Computed values

MgY2Cu2 in P4/mbm, no. 127, (100)-oriented surface, t_film = 7.6 Å
functional: SCAN+rVV10
electron work function: 3.40 eV

RbCo3O6, (010)-oriented film, slab thickness of about 13 Å, indexed in the ordered cell, Co atoms nearest the surface replaced with Rh
functional: r2SCAN
electron work function: 4.58 eV